Computed values

silver lead oxide Ag5Pb2O6 in P-31m, trigonal, neutral interstitial O (O(i)), 39-atom host supercell
functional: DFT-r2SCAN
density of states within about 0.4 eV of the Fermi energy: 0.190 states/eV per atom

Pd-Al compound PdAl5 in I4/mcm, tetragonal, Al-site Ga (GaAl) (9-fold site), substitution level 1/40
functional: DFT-HSE06
density of states within about 0.4 eV of the Fermi energy: 0.216 states/eV per atom

Ti-Ni-Al compound Ti4NiAl7 in Immm, orthorhombic, neutral Ti vacancy (VTi) (next to 10 Al and 2 Ti), 36-atom host supercell
functional: DFT-r2SCAN
density of states within about 0.4 eV of the Fermi energy: 0.565 states/eV per atom

Nb2C (niobium hemicarbide) in Pbcn, orthorhombic
functional: rev-vdW-DF2
density of states within about 0.4 eV of the Fermi energy: 0.561 states/eV per atom